Computed values

We ran Boltzmann equation in PET-MAD, on a structure that the potential relaxed and DFT didn't on AgSr4La3Br18 (P-6) (temperature: 300) and found that its mean width of the phonons, as a share of their frequency, at 300 K by the Boltzmann equation in a learned potential is 12.0 %.
When Li6BeTiN4 (I-4) (temperature: 300) is calculated with Boltzmann equation in PET-MAD, on a structure that the potential relaxed and DFT didn't, the mean width of the phonons, as a share of their frequency, at 300 K by the Boltzmann equation in a learned potential is 10.6 %.
When BaZnF4 (I41/a) (temperature: 300) is calculated with Boltzmann equation in PET-MAD, on a structure that the potential relaxed and DFT didn't, the mean width of the phonons, as a share of their frequency, at 300 K by the Boltzmann equation in a learned potential is 9.1 %.
We ran Boltzmann equation in PET-MAD, on a structure that the potential relaxed and DFT didn't on Cs2HfCl6 (Fm-3m) (temperature: 300) and found that its mean width of the phonons, as a share of their frequency, at 300 K by the Boltzmann equation in a learned potential is 11.3 %.
When Ho3BiO3 (C2/m) (temperature: 300) is calculated with Boltzmann equation in PET-OMat, on a structure that the potential relaxed and DFT didn't, the mean width of the phonons, as a share of their frequency, at 300 K by the Boltzmann equation in a learned potential is 8.1 %.
We ran Boltzmann equation in PET-MAD, on a structure that the potential relaxed and DFT didn't on skutterudite Os$_4$ThP$_{12}$ (temperature: 300) and found that its mean width of the phonons, as a share of their frequency, at 300 K by the Boltzmann equation in a learned potential is 0.8 % and its share of the heat-carrying phonons' scattering that is by four-phonon collisions at 300 K by the Boltzmann equation in a learned potential is 5 %.
We ran Boltzmann equation in PET-MAD, on a structure that the potential relaxed and DFT didn't on orthorhombic lead bismuth sulfide (PbBi$_2$S$_4$) (Pnma) (temperature: 300) and found that its mean width of the phonons, as a share of their frequency, at 300 K by the Boltzmann equation in a learned potential is 12.7 %.
When K2Cu3InSe4 (Pmc21) (temperature: 300) is calculated with Boltzmann equation in PET-MAD, on a structure that the potential relaxed and DFT didn't, the mean width of the phonons, as a share of their frequency, at 300 K by the Boltzmann equation in a learned potential is 16.7 %.